{"formula": "In5AlN4P2", "sg": "Cm", "case": "+3.6% uniaxial strain along [100], other dimensions held", "xc": "GGA-PBE", "energy relative to the unstrained cell [meV/atom]": 10.74, "uniaxial stress, positive in tension [GPa]": 5.357}
{"formula": "CuAu-ordered Ga0.5Al0.5N", "case": "+1.5% biaxial strain in the (110) plane", "xc": "PET-OMat-S (machine-learned potential)", "energy relative to the unstrained cell [meV/atom]": 4.271, "mean in-plane stress, positive in tension [GPa]": 3.969}